crystal  symmetry  method  result
PbZn4Sn3O12  R3c  r2SCAN+rVV10  magnetic moment 0.00 μB per atom
CN adsorbed on the Si-terminated 3C-SiC(111) surface at a strain of −0.5%  -  Ours   (LDA)  reaction energy for surface grafting 0.212 eV per site; IP 10.8 eV; electron affinity χs 9.50 eV
SnMgLa2O6  R-3  HSE  computed band gap 5.98 eV
HfO2 with a four-coordinated vacancy next to lanthanum under Δμ(O) = −4.5 eV conditions  -  Ours   (r2SCAN, Freysoldt)  trap depth of the first electron 1.83 eV; relaxation energy for the first trapped electron 0.998 eV; effective correlation energy U_eff 0.667 eV
GaAs with Be impurities at 10^18.83 cm⁻³, grown at 800 °C under conditions corresponding to 0.52 on a scale from anion-poor (0) to anion-rich (1)  -  VASP (PBEsol)  log10 of the hole concentration in cm⁻³ 18.83; log10 of the compensating charge density in cm⁻³ 13.81; base-10 logarithm of the equilibrium solubility in cm⁻³ 20.71; dopant chemical potential relative to saturation -0.871 eV
AlTlO2  C222_1  HSE  magnetic moment 0.00 μB per atom
BeSrF4  I4_1/amd  r²SCAN  ρ_calc 3.48 g/cm3; energy relative to competing phases 28 meV per atom; cohesive energy per atom 5.42 eV/atom
Ba2Sr2Nb3O10  I4/mmm  r2SCAN+rVV10  magnetic moment 0.00 μB per atom